Calculated properties

[DFT (r2SCAN)] (112̄0) InGaS₃ surface in R3c, 6.4 Å film: average nearest-neighbor distance = 2.318 Å, film thickness t from the outermost nuclear positions = 5.766 Å, minimum atomic pair distance r_min = 2.196 Å
[DFT (PBE)] 2H-Au, Cd_Au, 1 in 36 (remark: doubtful): substitution energy = -0.5 eV